Calculated properties

Formula  Space group  System  Theory  Remark  Result
NiCo$_2$Si$_6$  No. 139  -  DFT (PBE)  -  density of states at the Fermi level 0.235 states/eV per atom
WGeSi  -  film with its surfaces parallel to the (110) planes, about 14 Å thick, with tin in place of the outermost germanium  DFT (r2SCAN)  -  density of states at the Fermi level 0.627 states/eV per atom
(010)-oriented ZrCaSi$_2$ surface  No. 38  film thickness 4.1 Å  DFT (r2SCAN)  doubtful  density of states at the Fermi level 0.891 states/eV per atom
2H-vanadium ditelluride  -  -  rev-vdW-DF2  -  density of states at the Fermi level 0.369 states/eV per atom; spin polarisation near the Fermi level -49.32 %; largest spin moment on one atom 0.866 μB
alpha-MoSi2  I4/mmm  (110) surface, 6.8 Å film  DFT (PBE)  -  density of states at the Fermi level 0.543 states/eV per atom
TaNbN2  P-6m2  (11-20) surface, 7.4 Å film  r2SCAN+SOC  doubtful  density of states at the Fermi level 0.273 states/eV per atom
ReW$_2$  -  film with its surfaces parallel to the (001) planes, parent-cubic {110} orientation, thickness of about 13 Å, with replacement of the outermost tungsten by niobium  DFT-LDA  -  density of states at the Fermi level 0.854 states/eV per atom
(110)-oriented Ga$_2$CoRu surface  No. 123  film thickness 4.1 Å  DFT (PBE)  -  density of states at the Fermi level 1.636 states/eV per atom
GeSe2  -  (110) film, about 7 Å thick  RPBE+D3  doubtful  density of states at the Fermi level 0.353 states/eV per atom
SnCuO2  P4mm  sheet, 2 layers  DFT (r2SCAN)  doubtful  density of states at the Fermi level 0.239 states/eV per atom
Mg3Cd  P63/mmc  (0001) surface, 10.1 Å film  DFT (r2SCAN)  doubtful  density of states at the Fermi level 0.269 states/eV per atom
(111)-oriented Ag$_2$Ru surface  No. 225  film thickness 10.8 Å  DFT (PBEsol)  -  density of states at the Fermi level 0.831 states/eV per atom; spin polarisation near the Fermi level -74.25 %; largest spin moment on one atom 1.774 μB